First-principles data

MACE-MPA-0 (machine-learned potential) run on rhombohedral MgCdSiGeO₆ in R3, +1.5% biaxial strain in the (0001) plane finished: strain-induced change in total energy = 6.332 meV atom⁻¹, average in-plane stress (tensile positive) = 6.410 GPa
DFT-PBEsol run on Sb₂S₃, freestanding sheet, +2.4% uniaxial strain along a shortest lattice vector finished: strain-induced change in total energy = 3.267 meV atom⁻¹, uniaxial stress (tension positive) = 1.682 N/m
GFN1-xTB (tight binding) run on C in R-3m, +1% uniaxial strain along [11-20], other dimensions held finished: strain-induced change in total energy = 3.062 meV atom⁻¹, uniaxial stress (tension positive) = 11.27 GPa
PET-OMAD-S+D3(BJ) (machine-learned potential) run on Hf2ZrTiO8 in C2/m, -2.25% biaxial strain in the (001) plane, other dimensions held finished: strain-induced change in total energy = 19.33 meV atom⁻¹, average in-plane stress (tensile positive) = -11.48 GPa
DFT-PBEsol run on ilmenite-type MgTiO₃, -3% uniaxial strain along [11-20], other dimensions held finished: strain-induced change in total energy = 10.26 meV atom⁻¹, uniaxial stress (tension positive) = -10.39 GPa
DFT-r2SCAN run on rhombohedral Na₂Sb₄O₁₁ in R3̄c, +2% biaxial strain in the (10-10) plane, other dimensions held finished: strain-induced change in total energy = 9.552 meV atom⁻¹, average in-plane stress (tensile positive) = 6.569 GPa
PET-OMAD-S (machine-learned potential) run on monoclinic TaNbO₅ in Pm, -0.8% biaxial strain in the (001) plane finished: strain-induced change in total energy = 2.071 meV atom⁻¹, average in-plane stress (tensile positive) = -2.958 GPa
PET-OMat-S (machine-learned potential) run on trigonal YAl₂Si₂ in P3̄m1, +1.2% uniaxial strain along [1-100] finished: strain-induced change in total energy = 0.857 meV atom⁻¹, uniaxial stress (tension positive) = 1.109 GPa
MACE-MPA-0 (machine-learned potential) run on monoclinic Pt₂PdNiSi₄ in Pm, -2% biaxial strain in the (100) plane finished: strain-induced change in total energy = 9.168 meV atom⁻¹, average in-plane stress (tensile positive) = -5.202 GPa
DFT-r2SCAN run on orthorhombic In₄AlP₂Sb₃ in Imm2, -1% biaxial strain in the (001) plane finished: strain-induced change in total energy = 1.483 meV atom⁻¹, average in-plane stress (tensile positive) = -0.801 GPa
PET-OMat-S (machine-learned potential) run on monoclinic Pt₂Ni₂GeSi₃ in Pm, +1.6% biaxial strain in the (001) plane finished: strain-induced change in total energy = 4.753 meV atom⁻¹, average in-plane stress (tensile positive) = 3.324 GPa
MACE-MPA-0 (machine-learned potential) run on orthorhombic Fe₂GaO₄ in Imma, -0.5% biaxial strain in the (100) plane finished: strain-induced change in total energy = 0.404 meV atom⁻¹, average in-plane stress (tensile positive) = -1.103 GPa
DFT (LDA) run on monoclinic PbCdSn₂S₄ in C2/m, -2.25% biaxial strain in the (100) plane finished: strain-induced change in total energy = 6.391 meV atom⁻¹, average in-plane stress (tensile positive) = -2.026 GPa
MACE-MPA-0 (machine-learned potential) run on ZrTiN2 in P4/mmm, -0.5% uniaxial strain along [001] finished: strain-induced change in total energy = 0.366 meV atom⁻¹, uniaxial stress (tension positive) = -2.117 GPa
MACE-MPA-0 (machine-learned potential) run on Mo5Si3 in P63/mcm, -2% uniaxial strain along [0001] finished: strain-induced change in total energy = 6.211 meV atom⁻¹, uniaxial stress (tension positive) = -7.127 GPa
SevenNet-l3i5 (machine-learned potential) run on hexagonal PtPdSi in P6̄2m, -1% biaxial strain in the (0001) plane finished: strain-induced change in total energy = 1.642 meV atom⁻¹, average in-plane stress (tensile positive) = -1.805 GPa
DFT-PBE run on t-ZrO₂, +2% biaxial strain in the (001) plane finished: strain-induced change in total energy = 14.13 meV atom⁻¹, average in-plane stress (tensile positive) = 9.858 GPa
SevenNet-0 (machine-learned potential) run on monoclinic Pt₃PdGeSi₃ in Pm, +3% biaxial strain in the (100) plane finished: strain-induced change in total energy = 11.58 meV atom⁻¹, average in-plane stress (tensile positive) = 3.891 GPa
EAM (force field) run on rhombohedral CoNi₂Cu₂ in R3m, -1.5% biaxial strain in the (0001) plane finished: strain-induced change in total energy = 5.824 meV atom⁻¹, average in-plane stress (tensile positive) = -5.749 GPa
rVV10 run on rhombohedral MoSTe in R3m, -1% uniaxial strain along [1-100] finished: strain-induced change in total energy = 0.982 meV atom⁻¹, uniaxial stress (tension positive) = -1.441 GPa
CHGNet 0.3.0 (machine-learned potential) run on rhombohedral MgSO in R3m, +0.8% biaxial strain in the (0001) plane finished: strain-induced change in total energy = 0.533 meV atom⁻¹, average in-plane stress (tensile positive) = 0.729 GPa
PET-MAD-S 1.6 (machine-learned potential) run on Y6ScInN8 in C2/m, -2.4% uniaxial strain along [001] finished: strain-induced change in total energy = 6.811 meV atom⁻¹, uniaxial stress (tension positive) = -6.587 GPa
DFT-PBE run on Zn2Al5 in C2/m, +1.5% biaxial strain in the (001) plane (remark: doubtful) finished: strain-induced change in total energy = 2.543 meV atom⁻¹
SevenNet-0 (machine-learned potential) run on tetragonal Cu₂NiPbS₄ in I4̄, -1.6% uniaxial strain along [001] finished: strain-induced change in total energy = 0.252 meV atom⁻¹, uniaxial stress (tension positive) = -0.249 GPa